Calculated properties

Compound	Space group	System	Theory	Remark	Result
amorphous HfO2 on amorphous InGa3Zn2O8	-	In atom (bonded to 6 O at 2.04 to 2.38 Å; 1.5 Å from the defect's centre; 2.3 Å into the amorphous InGa3Zn2O8 from the interface) at a Ga vacancy with added 2 H (charge +2; spin moment 1 μB; 2.3 Å into the amorphous InGa3Zn2O8 from the interface) in a stack	r²SCAN ΔSCF on HSE06 geometries	atoms' shifts narrowly missed their lab check; one small model of the interface; the mean of any spin-split line; includes a wider rearrangement of the stack; an unsure alignment; atoms move off their sites; the passivant doesn't stay bonded at the defect	In 3d chemical shift from the average binding energy in the bulk-like region of the amorphous InGa3Zn2O8 in the absence of the defect 0.21 eV
reaction Ru(cymene)(tmm)* → Ru(cyclo[C(CH(CH3)2)CHCHC(CH2)CHCH])(tmm)* + H* on Ru(0001) precovered with 5.0 O per nm²	-	1.59 nm² cell, cymene: p-cymene, tmm: trimethylenemethane	harmonic transition-state theory on optB88-vdW//rev-vdW-DF2	the same calculation in rev-vdW-DF2 missed its lab check on clean surfaces' barriers; may be too fast, as any rise to the separated fragments isn't counted	200 °C forward rate constant, log10(k/s⁻¹) 7.3; 300 °C forward rate constant, log10(k/s⁻¹) 8.3; 400 °C forward rate constant, log10(k/s⁻¹) 9.1
interstitial H in amorphous In-Ga-Zn oxide (In:Ga:Zn = 3:1:1)	-	168-atom sample no. 8, Fermi level at the conduction band minimum, against ½H2	HSE06	a learned potential made the glass; the activation energy is too high, to judge by measurements	ΔEf(min) + ΔEm(long-range) for charge state +1 -0.07 eV
the reaction HCN* → CN* + H* on Al-terminated D023-ZrAl3(110)	-	-	harmonic transition-state theory on rev-vdW-DF2	this method missed its lab check on barriers	200 °C forward rate constant, log10(k/s⁻¹) 3.1; 300 °C forward rate constant, log10(k/s⁻¹) 5.0; 400 °C forward rate constant, log10(k/s⁻¹) 6.3; base-10 logarithm of the per-site reverse rate constant in s⁻¹ at 300 °C and unit coverages 6.2; log10 of the reactive uptake coefficient per gas-surface collision at T = 300 °C 0.0
gas-phase formation of HfH4 and AlH2I from HfH3I and AlH3 via ligand exchange	-	-	ωB97M-V//ωB97X-D3(BJ)	not checked against measurements	ΔHr(T = 298 K) 49.9 kJ mol⁻¹; Gibbs free energy of the products relative to the reactants at 100 °C and 1 bar 50.5 kJ mol⁻¹; Gibbs free energy of the products relative to the reactants at 200 °C and 1 bar 50.7 kJ mol⁻¹; Gibbs free energy of the products relative to the reactants at 300 °C and 1 bar 50.9 kJ mol⁻¹; Gibbs free energy of the products relative to the reactants at 400 °C and 1 bar 51.0 kJ mol⁻¹
subsurface interstitial H under the Mo(111) surface	-	1.9 H atoms/nm², most stable site 2.15 to 4.3 Å deep	BEEF-vdW on rescaled rev-vdW-DF2 geometries	-	dissolution energy of hydrogen (reference: 0.5 H2 gas, negative means exothermic) 0.64 eV
amorphous mixed oxide of indium, gallium and zinc in the atomic proportions 3:2:1	-	In atom (bonded to 5 O; to 6 O without the defect; 2.38 Å from the defect) at an O vacancy holding one H (charge -1; as H on metal; the missing O was bonded to 1 In, 1 Ga and 2 Zn; nearest metals Ga at 1.8 Å, Zn at 1.8 Å, In at 2.4 Å, Zn at 2.4 Å and Ga at 2.6 Å)	r2SCAN	not checked against measurements; a learned potential made the glass; it may ionize in a larger cell; metals trap two of the electrons, and in HSE06 such forms are almost never as stable as charge +1; without the cell's charged background, about 0.2 eV higher per unit of positive charge; with the core hole its sign may differ	initial-state In 1s binding energy relative to the average for indium in the defect-free film 0.10 eV; In 1s binding energy shift without final-state effects, relative to the same atom in the absence of the defect 0.40 eV
pristine α-Al2O3(0001)	-	ordered monolayer of the thiol C12H23F3S (R-SH → RS* + H*, R = 12,12,12-trifluorododecyl, H* on a surface anion)	BEEF-vdW on rev-vdW-DF2 geometries	not checked against measurements; a small difference, which magnifies errors; at one density or more, protons moved, so the layer isn't quite the equation's product; at one density or more, includes a rearrangement of the surface; at one density or more, a surface atom has sunk, which raises the work function, and another form may be as low	reaction energy per additional molecule as coverage goes from 3.41 to 3.83 nm⁻² (negative if favourable) -2.4 eV
Cl on O's site in amorphous In-Ga-Zn oxide (In:Ga:Zn = 2:1:2)	-	mean over sites	HSE06 (relaxed in HSE06)	a learned potential made the glass; not checked against measurements; a lower hop is often missed; one hop doesn't show how mobile it is; the sites that gave a value needn't be typical	minimum Ea for a single Cl hop (q = +1) 1.36 eV
vacancy-compensated C-doped tetragonal Hf0.5Zr0.5O2 (P42/nmc), with C on 1.56% of anion sites and vacancies on 1.56% of O sites	-	relaxed lattice parameters and positions (zero stress), one Hf16Zr16CO62 SQS, no configurational averaging	r2SCAN	not checked against measurements	short lattice constant of the pseudocubic cell 5.093 Å; intermediate-length cell edge in the pseudocubic setting 5.093 Å; max(apc, bpc, cpc) 5.193 Å
Si(100)-(2×1), with one H on each dimer atom	-	etch step H(g) → H (on the site's neighbour Si), with the surface's Si-Si parted (the first reaction of H• near the Sn-Si back bond of (*Si)2(*SiH)SnH; Sn in place of the reacting Si atom), 1.18 nm² cell	RPBE//r²SCAN+rVV10	not checked against measurements	ΔE_rxn from isolated reactants to product -0.88 eV
Si-terminated IrSi(011) (axes b < a < c) with 19.1 Ir per nm² preadsorbed plus adsorbed atomic H	-	simulation cell of 1.57 nm² in the surface plane	rev-vdW-DF2	-	Bader net charge Q_ads -0.03 e; adsorbate-induced work function change -0.02 eV; highest harmonic vibrational frequency of the adsorbate 2199 cm⁻¹
pristine InAs (110) facet	-	C atom (in C2H6N; bonded to 3 H and N; one of 2 alike) of the adsorbed product of the step SiMe3(NMe2) → SiMe3* + NMe2*, at a coverage of 0.64/nm²	PBEsol ΔSCF on r²SCAN+rVV10 geometries	its lab check passed, but had no case like this; the product may have lower forms	C 1s core-level binding energy (CLBE, from the surface's pre-adsorption vacuum level, aligned to one measured peak) 289.52 eV
(101)-oriented α-cristobalite SiO2 with a single-silanol surface concentration of 4.9 × 10¹⁴ cm⁻²	-	N atom (in a molecule with no bond to the surface; bonded to 2 H and N; accepting an H bond from O) of intact adsorbed tBuNHNH2, at a coverage of 0.61/nm²	PBEsol ΔSCF on r²SCAN+rVV10 geometries	its lab check passed, but had no case like this	N 1s core-level binding energy (CLBE, from the surface's pre-adsorption vacuum level, aligned to one measured peak) 406.18 eV
TiSi	Pnma	added Cd atom, having taken the site of one Si, which it pushed off	r2SCAN	-	Bader charge on Cd -0.69 e; μ(Cd) 0 μB; V_rel 27.1 Å³; shortest cadmium-silicon distance 2.39 Å; shortest cadmium-titanium distance 2.66 Å
Si atom occupying an Ni site in amorphous Ni60Nb40	-	average over sites	RPBE on r²SCAN geometries	not checked against measurements; a learned potential made the glass; only 2 sites gave a value; sites were chosen for an easy hop of the host's atom	Eb(solute–V_Ni), neighbouring pair, positive for attraction 0.02 eV; jump barrier into an adjacent nickel vacancy 0.18 eV
a shorted capacitor of polar (Pca21) HfO2 (001) between W(110) electrodes	-	8 cation planes thick, bcc W strained to fit the film, abrupt single-domain model, polarization counted from cubic fluorite, with 1 O removed for each outermost cation at its top interface, polarized toward the top interface	PBEsol with a finer k-mesh on r²SCAN+rVV10 geometries	the same calculation in HSE06 missed its lab check	conduction-band offset from the electrode Fermi level (P away from the interface) 1.41 eV; n-type SBH (polarization into the interface) 0.59 eV; hole barrier height for polarization directed away from the interface 2.93 eV; Schottky barrier for holes ΦBp (P toward the contact) 3.75 eV
amorphous indium-zinc oxide (1:2 In:Zn)	-	Zn atom (bonded to 4 O; 3.93 Å from the defect) at an O vacancy (charge 0; the missing O was bonded to 2 In and 2 Zn; nearest metals In at 1.7 Å, Zn at 2.1 Å, Zn at 2.4 Å, In at 2.6 Å and Zn at 3.2 Å)	r2SCAN	not checked against measurements; a learned potential made the glass; it may ionize in a larger cell; with the core hole its sign may differ	initial-state Zn 1s binding energy relative to the average for zinc in the defect-free film -0.12 eV; Zn 1s binding energy shift without final-state effects, relative to the same atom in the absence of the defect -0.03 eV
amorphous Al2O3 on an amorphous InGaZnO4 substrate	-	O atom (bonded to 1 Ga at 1.81 Å, 1 Zn at 1.91 Å and 1 In at 2.21 Å; 5.6 Å from the defect's centre; 1.7 Å into the amorphous InGaZnO4 from the interface) at an O vacancy with added 2 H (charge +4; 1.9 Å into the amorphous InGaZnO4 from the interface) in a stack	HSE06	one small model of the interface; includes a wider rearrangement of the stack; atoms move off their sites; the passivant doesn't stay bonded at the defect	O IAO charge (ground state) -0.95 e
gas-phase ligand exchange Co(tmeda)Cl2 + Al(CH3)3 → Co(tmeda)(CH3)Cl + Al(CH3)2Cl	-	tmeda: tetramethylethylenediamine	ωB97X-D3(BJ)	-	entropy change of the reaction at 298 K and 1 bar 13.7 J/(mol K); change in zero-point energy on reaction -0.6 kJ mol⁻¹
amorphous mixed oxide of indium, gallium and zinc in the atomic proportions 1:3:6	-	O atom (bonded to 1 Ga and 3 Zn; 3.42 Å from the defect) at interstitial H (charge +1; as a hydroxyl; nearest metals Zn at 2.5 Å, Zn at 2.5 Å, Zn at 2.6 Å, Ga at 3.1 Å and In at 3.6 Å)	HSE06 on r²SCAN geometries	such values missed their lab check; a learned potential made the glass; includes a lasting rearrangement of the glass; the sign means little, as η is near 1	C_Q(¹⁷O) -2.51 MHz
N migration toward the Al/Ni-terminated (110) face of NiAl from just beneath it	-	N coverage 5.7 atoms/nm² (4 per cell), most weakly bound atom moving from its most stable subsurface site (depth ≤ 2.15 Å) to its most stable surface site, the rest staying adsorbed	rev-vdW-DF2	not checked against measurements	overall classical barrier height (ZPE excluded) 0.97 eV; ZPE correction to Ea -0.02 eV; ν0(300 °C) 7.4e+12 s⁻¹
amorphous mixed oxide of indium, gallium and zinc in the atomic proportions 2:3:1	-	14 O atoms (those within 4 Å of the defect) at an O vacancy holding one H (charge -1; as H on metal; the missing O was bonded to 1 In, 2 Ga and 1 Zn; nearest metals Zn at 1.6 Å, Ga at 2.0 Å, Ga at 2.1 Å, In at 2.5 Å and Ga at 2.9 Å)	r2SCAN	not checked against measurements; a learned potential made the glass; it may ionize in a larger cell; metals trap two of the electrons, and in HSE06 such forms are almost never as stable as charge +1; without the cell's charged background, about 0.2 eV higher per unit of positive charge	average O 1s XPS binding-energy shift (initial-state approximation, referenced to the same atoms without the defect) -0.06 eV
the reaction Rh(cod)* + O* → Rh(cyclo[CCH2CH2CHCHCH2CH2CH])* + OH* on Rh(100)	-	cod: 1,5-cyclooctadiene	harmonic transition-state theory on optB88-vdW//rev-vdW-DF2	the same calculation in rev-vdW-DF2 missed its lab check on barriers	log10 of the site-normalized forward rate constant in s⁻¹ at unit coverages, 200 °C 4.8; log10 of the site-normalized forward rate constant in s⁻¹ at unit coverages, 300 °C 6.1; log10 of the site-normalized forward rate constant in s⁻¹ at unit coverages, 400 °C 6.9; base-10 logarithm of the per-site reverse rate constant in s⁻¹ at 300 °C and unit coverages 5.9
Ir(acac)(CO)2(ads) → Ir(acac)(CO)(ads) + CO(ads) on Ir(211) at a precoverage of 4.4 Al nm⁻²	-	1.82 nm² cell, acac: acetylacetonate	RPBE//rev-vdW-DF2	an adsorbed state may be short-lived; only an estimate, as no saddle converged	activation energy (Ea) relative to the adsorbed reactant state 1.28 eV
A-type lanthana	-	yttrium–vacancy complex (YLa–VO), charge -1, spin 1/2, on the O site with 6 La at a mean 2.73 Å, about C1 symmetry, nucleus: O with 1 Y at 2.29 Å and 3 La at 2.31 to 2.35 Å, 4.56 Å from the atom with the most spin	DD-PBE0 on HSE06 geometries	this charge is never the stable one; the defect's images may have set the spin's place	¹⁷O A_iso -2.31 MHz; ¹⁷O dipolar hyperfine coupling T (A∥ = a_iso + 2T) -3.56 MHz; electric quadrupole interaction constant eQV_zz/h of O-17 0.91 MHz; site spin magnetisation (Voronoi-cell integration) 0.064 electrons
wurtzite AlN(0001) capacitor with shorted RhAl(110) electrodes	-	8 cation planes thick, CsCl-type RhAl strained to fit the film, abrupt single-domain model, polarized from bottom to top, with one N vacancy in the outermost layer at the top interface, one per 83 Å², neutral cell, planes counted from the interface that the polarization points away from	r²SCAN+rVV10	not checked against measurements; the electrode is strained by up to 6.4%	DOS(EF) of cation plane 1 0.0045 per eV per cation; DOS(EF) of cation plane 2 0.00090 per eV per cation; DOS(EF) of cation plane 3 8.3e-05 per eV per cation; DOS(EF) of cation plane 4 1.8e-05 per eV per cation; DOS(EF) of cation plane 5 5.6e-05 per eV per cation; DOS(EF) of cation plane 6 0.00061 per eV per cation
cubic ordered Ga0.875Al0.125As	#216	substitutional strontium on the gallium site (SrGa), ordered alloy, 24g, 4 As first neighbours averaging 2.46 Å, optimal growth conditions for this defect, elemental-referenced chemical potentials -2.57 eV for Sr and -0.8 eV for Ga	r²SCAN with HSE06 band edges	not converged with the cell's size; not checked against measurements	ΔEf(q = 0) with the Fermi energy at the VBM 3.09 eV; ΔEf(q = -1) with the Fermi energy at the VBM 3.56 eV; defect formation energy E^f for a mid-gap Fermi level 2.82 eV
amorphous InGaZnO4 (cooled at 3 K/ps)	-	O atom (bonded to 2 In, 1 Ga and 1 Zn; to 1 In, 1 Ga and 1 Zn without the defect; 2.43 Å from the defect) at an O vacancy holding one H (charge -1; as H on metal; the missing O was bonded to 3 Ga; nearest metals Ga at 1.7 Å, Ga at 2.0 Å, Ga at 2.2 Å, Ga at 3.0 Å and Zn at 3.3 Å)	r2SCAN	such values missed their lab check; a learned potential made the glass; metals trap two of the electrons, and in HSE06 such forms are almost never as stable as charge +1	C_Q(¹⁷O) 2.65 MHz; asymmetry ηQ of the quadrupole coupling tensor 0.27
rutile titanium dioxide	#136	substitutional silver on the titanium site (AgTi), charge -2, spin 1/2, about C2h symmetry, nucleus: O with 2 Ti at 1.81 to 1.85 Å and 1 Ag at 2.30 Å, 2.3 Å from the atom with the most spin, mean of 2 alike	PBEsol on HSE06 geometries	the sign means little, as η is near 1	electric quadrupole interaction constant eQV_zz/h of O-17 0.96 MHz
Ga2O3 (amorphous)	-	O atom (bonded to 4 Ga; to 3 Ga without the defect; 2.85 Å from the defect) at interstitial H (charge -1; as a hydroxyl; nearest metals Ga at 2.4 Å, Ga at 2.5 Å, Ga at 2.7 Å, Ga at 2.7 Å and Ga at 2.8 Å)	LAK on r²SCAN geometries	such values missed their lab check; a learned potential made the glass; metals trap two of the electrons	C_Q(¹⁷O) 3.70 MHz
tetragonal CuAl2 (copper dialuminide)	#140	isolated 3.11 nm thick (110) slab, 29 atomic layers, Al termination on both faces, as-cut d12 = 1.35 Å to the subsurface Al layer, ordered F overlayer on the top face, coverage 4.9 atoms nm⁻²	PBEsol on rescaled r²SCAN geometries	this method missed its lab check on elements' work functions	work function Φ averaged over both faces 4.33 eV